crystal & case & functional & remark & harmonic band position averaged over modes with intensities as weights [cm-1] \\
\hline
(101) surface of α-cristobalite SiO2 with 4.9 Q³ silanols/nm² & band of the bend of OH bonded to Si (mixed with the Si-O stretch of OH bonded to Si; the higher in wavenumber of 2 such; 2 modes per cell) at the reacting site after the step Zn-O-H* + HfCl4 → Zn-O-HfCl3* + HCl (earlier: ZnMe2 binds at O-H and loses Me as CH4, then H2O replaces the grafted group's Me with OH, releasing CH4), 1.6 nm² cell & PBEsol & such values missed their lab check in r2SCAN+rVV10; the product may have lower forms & 949 \\